| compound | symmetry | system | method | remark | result |
|---|---|---|---|---|---|
| (0001) surface of β-Si3N4 covered by 6.0 NH2 and 6.0 NH per nm² | - | reaction N-H* + HfI4 → N-HfI3* + HI (first ligand exchange), surface cell area 1.50 nm² | transition-state theory on r2SCAN+rVV10 | this method missed its lab check on barriers; a lower path may exist; the products lie above the transition state | log10 of the rate constant of crossing the barrier in s⁻¹ (from the adsorbed state, 100 °C) 6.0; log10 of the rate constant of crossing the barrier in s⁻¹ (from the adsorbed state, 200 °C) 7.3; log10 of the rate constant of crossing the barrier in s⁻¹ (from the adsorbed state, 300 °C) 8.2; log10 of the rate constant of crossing the barrier in s⁻¹ (from the adsorbed state, 400 °C) 8.8 |
| C-type Y2O3 | - | Hf–vacancy defect pair (Hf_Y–V_Y), charge -1, spin 1/2, on the Y site with 6 O at a mean 2.28 Å and the Y site with 6 O at a mean 2.28 Å, about C1 symmetry, nucleus: O with 4 Y at 2.26 to 2.33 Å, 2.79 Å from the atom with the most spin | r2SCAN on HSE06 geometries | this charge is never the stable one | quadrupole coupling eQVzz/h of ¹⁷O -1.56 MHz; net spin on the atom (in its Voronoi cell) 0.059 electrons |
| AlN(10-10), otherwise clean | - | reaction OH* + H* → O* + H2(g) (elimination from an adsorbed fragment; the group's H leaves with the other site's H, and its O atom bonds to that site) at two bonded surface atoms (Al-OH and N-H), 1.23 nm² surface cell | r2SCAN+rVV10 | its k-points omit Γ, so the gap may be too wide | calculated gap of the thin slab with its surface states (before the step) 3.44 eV; calculated gap of the thin slab with its surface states (after the step, with any gaseous product gone) 3.24 eV |
| vacant N site near the boundary between Al2O3 and GaN(0001) | - | at a depth of 0.9 Å in GaN, measured from interface 2 between its N face (000-1) and Al2O3 | HSE06 | one site in one model; a metastable level; includes a wider rearrangement of the stack; the defect moves or rebonds away from this site; an unsure charge correction; this method missed its lab check | transition level above valence band of GaN (+3/+2) 2.42 eV |
| H loss from Si2H6* to give SiH3SiH2* and H* on the Si-terminated (10-12) facet of NbSi2 already carrying 13.7 Si adatoms per nm² | - | 1.53 nm² surface supercell | rev-vdW-DF2 | not checked against measurements; the layer has a lower arrangement that the search missed | reaction energy (each species adsorbed separately) -0.90 eV |
| zinc-blende Ge0.5Si0.5 | - | Sr-for-Si substitution, ordered structure, neutral defect, Sr relaxed off-site, resembling an interstitial–vacancy pair, defect concentration 1×10²⁰ cm⁻³ | HSE06 (partly with r2SCAN force constants) + T-matrix and Boltzmann transport | the same calculation in r2SCAN missed its lab check; rough, as its electronic state depends on the k-points; the real, disordered material conducts heat much less well; rough, as an atom is too loosely held to be harmonic | lattice thermal conductivity at 300 K (free paths limited by boundaries to 20 nm) 6.38 W/(m K); lattice thermal conductivity at 300 K (free paths limited by boundaries to 100 nm) 10.9 W/(m K); lattice thermal conductivity at 300 K (free paths limited by boundaries to 1000 nm) 15.8 W/(m K) |
| NiSi2 | No. 225 | CaF2 prototype, tensile axis ∥ [110], all other σij = 0 | PBEsol | - | true tensile stress (at 15% tensile strain) 18.0 GPa |
| α-cristobalite SiO2(101) with 4.9 single silanols per nm² | - | band of the Si-O stretch of OH bonded to Al and Si (one mode per cell) at the reacting site after the step O-SiMe3* + AlMe3 → O-AlMe2* + SiMe4 (earlier: SiMe3(NMe2) binds at O-H and loses NMe2 as HNMe2), 1.6 nm² cell | PBEsol | the product may have lower forms | mean length of the stretching bonds 1.690 Å |
| a shorted capacitor of wurtzite Al0.67Sc0.33N (0001) on Pt(111) and under Zr-ended ZrN(111) | - | 8 cation planes thick, ordered alloy with zigzag chains of the rarer cation, fcc Pt and rock-salt ZrN strained to fit the film, abrupt single-domain model | LDA on r2SCAN+rVV10 geometries | not checked against measurements; a band edge may be pinned at the Fermi level; such voltages were far off in lab checks, mostly with the wrong sign | built-in voltage (top electron barrier minus bottom, at zero displacement field) -1.14 V |
| amorphous Ga-Zn oxide (Ga:Zn = 1:2) | - | Zn atom (bonded to 4 O; 3.78 Å from the defect) at an O vacancy (charge 0; the missing O was bonded to 1 Ga and 3 Zn; nearest metals Zn at 1.4 Å, Zn at 1.8 Å, Zn at 1.8 Å, Ga at 3.2 Å and Zn at 3.2 Å) | LAK on r2SCAN geometries | such values missed their lab check; a learned potential made the glass; includes a lasting rearrangement of the glass | quadrupole coupling C_Q of ⁶⁷Zn 10.0 MHz |
| (001)-oriented polar orthorhombic Hf0.5Zr0.5O2 (space group Pca2_1) between short-circuited oxygen-terminated RuO2(100) electrodes | - | 8 cation planes thick, ordered alloy, rutile RuO2 strained to fit the film, abrupt single-domain model, polarization counted from cubic fluorite, with 1/2 O added and 1/2 H added for each outermost cation at its top interface, polarized toward the top interface | PBEsol on r2SCAN+rVV10 geometries | not checked against measurements; sensitive to spin; sensitive to spin in the reference capacitor; the reference film became distorted at an interface | shift of the top interface's electron barrier from the stoichiometric interface's 1.57 eV |
| monoclinic HfO2 | - | Nb–Sn defect pair (Nb_Hf–Sn_Hf), charge 0, spin 1/2, about C1 symmetry, nucleus: Hf with 7 O at 2.05 to 2.25 Å, 3.4 Å from the atom with the most spin | HSE06 | hardly checked against measurements for such a metal; the isotropic part lacks core polarization | isotropic ¹⁷⁷Hf hyperfine coupling a 8.11 MHz; axial ¹⁷⁷Hf hyperfine coupling b (A∥ = a + 2b) 0.55 MHz |
| amorphous In-Zn oxide (In:Zn = 1:3) | - | In atom (bonded to 4 O; to 5 O without the defect; 2.23 Å from the defect) at an O vacancy (charge 0; the missing O was bonded to 2 In and 2 Zn; nearest metals Zn at 1.8 Å, In at 2.2 Å, In at 2.2 Å, Zn at 2.4 Å and Zn at 3.1 Å) | LAK on r2SCAN geometries | such values missed their lab check, which had only other elements; a learned potential made the glass; it may ionize in a larger cell | quadrupole coupling C_Q of ¹¹⁵In 125 MHz |
| WO3 | No. 14 | Cd-for-W substitution | r2SCAN | - | Bader charge of the Cd atom (defect charge +4) 1.49 e; Bader charge of the Cd atom (defect charge +3) 1.48 e; Bader charge of the Cd atom (defect charge +2) 1.49 e; Bader charge of the Cd atom (defect charge +1) 1.47 e; Bader charge of the Cd atom (defect charge 0) 1.45 e; Bader charge of the Cd atom (defect charge -4) 1.46 e |
| Ir | No. 225 | Sb_Ir at the 1/2⟨110⟩ edge dislocation, 1/2⟨110⟩(111) slip system, dislocation line along ⟨112⟩, one defect every 9.4 Å along the dislocation | r2SCAN on PBEsol geometries | this method missed its lab check in other metals | binding energy to the dislocation (positive if they attract) 2.12 eV |
| subsurface S_i at the Si-terminated hexagonal MoSi2(10-11) surface | - | 1.4 S atoms/nm², lowest-energy site 2.15–4.3 Å below the surface | rev-vdW-DF2 | metastable, as a structure with a displaced host atom lies over 1 eV lower | height of S above the clean surface's top atoms -4.16 Å; distance from S to the nearest Si 2.07 Å; distance from S to the nearest Mo 2.18 Å; Bader charge of S -1.31 e |
| RuOF4 on B/Ru(0001) at an B precoverage of 23.6 atoms/nm² | - | 1.02 nm² surface supercell | RPBE//rev-vdW-DF2 | the same calculation in rev-vdW-DF2 missed its lab check on clean surfaces; it may split as it lands; the layer has a lower arrangement that the search missed; the search may have missed a lower arrangement of the layer | adsorption energy (negative if bound) -3.73 eV |
| reaction Co(iPr-dad)2* → Co(CH3CH(CH3)NCHCNCH(CH3)CH3)(iPr-dad)* + H* on Co/Si-terminated CoSi(100) precovered with 20.5 Co per nm² | - | 1.56 nm² cell, iPr-dad: 1,4-diisopropyl-1,4-diazabutadiene | harmonic transition-state theory on RPBE//rev-vdW-DF2 | may include the slab's own magnetism; the surface itself rearranges; DFT didn't follow the whole path; may be too fast, as any rise to the separated fragments isn't counted | log10 of the forward rate constant in s⁻¹ (200 °C) 4.8; log10 of the forward rate constant in s⁻¹ (300 °C) 6.2; log10 of the forward rate constant in s⁻¹ (400 °C) 7.2 |
| amorphous indium gallium oxide with an atomic In:Ga ratio of 1:2 | - | Ga atom (bonded to 4 O; 3.37 Å from the defect) at an O vacancy holding one H (charge -1; as H on metal; the missing O was bonded to 1 In and 3 Ga; nearest metals Ga at 1.7 Å, Ga at 1.9 Å, Ga at 2.2 Å, In at 2.5 Å and Ga at 3.4 Å) | LAK on r2SCAN geometries | such values missed their lab check; a learned potential made the glass; it may ionize in a larger cell; metals trap two of the electrons, and in HSE06 such forms are almost never as stable as charge +1 | quadrupole coupling C_Q of ⁷¹Ga -16.1 MHz |
| wurtzite GaN | - | S–Sn defect pair (S_N–Sn_Ga), total magnetization (μB): 0 for q = +2, 1 for q = +1, metastable minimum for q = +2 | DD-r2SCAN | the pair isn't bound at some charges; such barriers missed their lab check, and real ones can be far lower | classical capture barrier from the configuration-coordinate curves (hole capture at charge +1) 2.12 eV |
| wurtzite CdS (P63mc) with Al on 6.25% of the Cd sites (1.2×10²¹ cm⁻³) | - | periodic array of neutral dopants, at the undoped r2SCAN+rVV10 lattice, no spin-orbit coupling | LAK on r2SCAN geometries | not checked against measurements; the Fermi level is uncertain | Fermi level above the conduction band edge 1.251 eV |
| monoclinic Hf0.5Zr0.5O2, space group P21/c, doped with holmium (18.8% of cation sites) and containing 4.69% compensating oxygen vacancies | - | σ = 0, single SQS configuration, Hf13Zr13Ho6O61 | r2SCAN | - | mean static permittivity (at fixed strain) 18.0; lowest principal static permittivity (at fixed strain) 16.0; middle principal static permittivity (at fixed strain) 18.6; highest principal static permittivity (at fixed strain) 19.6 |
| monoclinic ZrO2 | No. 14 | Ca–Ta defect pair (Ca_Zr–Ta_Zr), charge -2, spin 1/2, about C1 symmetry, nucleus: Zr with 7 O at 2.06 to 2.27 Å, 3.43 Å from the atom with the most spin | PBEsol on HSE06 geometries | hardly checked against measurements for such a metal; the isotropic part is numerically unsure by about 3 MHz; the isotropic part lacks core polarization | isotropic ⁹¹Zr hyperfine coupling a -12.0 MHz |
| amorphous multicomponent oxide with In, Ga and Zn cations in a mole ratio of 3:2:1 | - | In atom (bonded to 5 O at 2.01 to 2.35 Å), defect-free, melt-quenched sample 4 | r2SCAN | such values missed their lab check, which had only other elements; a learned potential made the glass | quadrupole coupling C_Q of ¹¹⁵In 87 MHz; field-gradient asymmetry η 0.79 |